DFT results

1. Co5 In2 Ni1 [No. 160], biaxially strained by +1% in the (10-10) plane: hybrid DFT (HSE06) calculated band gap 0.00 eV
2. Ni2 Si6 Ti1 [No. 164]: HSE12s calculated band gap 0.00 eV
3. Ge1 Si5 [No. 13], biaxially strained by +1% in the (001) plane: DFT (r2SCAN) conduction-band effective mass 0.29 m_0
4. Cr2 O5 Pb1 [No. 11]: DFT-PBEsol (remark: not the ground state) bulk modulus K 68 GPa